Simulation summary

amorphous HfO₂ with 6.7 OH per 100 Å² of surface, reaction O-H* + Hf(NMe2)4 → O-Hf(NMe2)3* + HNMe2 (Hf(NMe2)4 = tetrakis(dimethylamido)hafnium) at a full inhibitor layer of imidazole (bound by imidazole + OH* → C3H3N2* + H2O; 3.3 per nm²), lateral cell area 1.19 nm², under 10 Pa of gas; transition-state theory on ωB97M-V//r²SCAN+rVV10 (remark: not checked against measurements; one patch of a glass that a learned potential made; with estimated vibrations); log10 of net reaction events per site per second at 150 °C, disregarding competing reactions: 4.1; log10 of net reaction events per site per second at 250 °C, disregarding competing reactions: 4.1; log10 of net reaction events per site per second at 350 °C, disregarding competing reactions: 4.0